HfPdSb (space group Pnma), (010) surface, 10.9 Å film; PBEsol; density of states within about 0.2 eV of the Fermi level 0.583 states/eV per atom
Co5BSi2 (space group I4/mcm), (101) surface, 3.8 Å film; r2SCAN; density of states within about 0.2 eV of the Fermi level 0.443 states/eV per atom; spin polarisation near the Fermi level -22.04 %; largest spin moment on one atom 1.708 μB
Ta2Ru (space group P4/mmm, tetragonal), (110) facet, d_slab = 6.7 Å; r2SCAN+D3(BJ) (remark: doubtful); density of states within about 0.2 eV of the Fermi level 0.924 states/eV per atom
SrAg2Bi2 (space group P4/nmm, tetragonal), (100) facet, d_slab = 7.1 Å; LDA; density of states within about 0.2 eV of the Fermi level 0.486 states/eV per atom
HfN (hafnium nitride) (space group P63/mmc, hexagonal); vdW-DF-cx; density of states within about 0.2 eV of the Fermi level 0.258 states/eV per atom
VWTaC3 (space group P3m1, trigonal), (11-20) facet, d_slab = 7.6 Å; SG4; density of states within about 0.2 eV of the Fermi level 0.464 states/eV per atom
AgZn4 (space group Immm), (001) surface, 13.6 Å film; PBEsol; density of states within about 0.2 eV of the Fermi level 0.311 states/eV per atom
PtNi4CuAl4 (space group Amm2, orthorhombic); r2SCAN; density of states within about 0.2 eV of the Fermi level 0.485 states/eV per atom
Sc5SbSe4 (space group Immm); PBEsol; density of states within about 0.2 eV of the Fermi level 0.544 states/eV per atom; shear modulus (Hill average) 42.96 GPa; Young's modulus (Hill average) 110.4 GPa; Poisson's ratio (Hill average) 0.285; longitudinal speed of sound in a polycrystal 5.175 km/s; transverse speed of sound in a polycrystal 2.837 km/s
SrAuBi2 (space group P4/nmm, tetragonal), (100) facet, d_slab = 4.7 Å; HSE06; density of states within about 0.2 eV of the Fermi level 0.232 states/eV per atom
ZrRuCoGa (space group F-43m, cubic); v2-sregTM; density of states within about 0.2 eV of the Fermi level 0.113 states/eV per atom
Ta2CSb2 (space group R-3m); LDA; density of states within about 0.2 eV of the Fermi level 0.442 states/eV per atom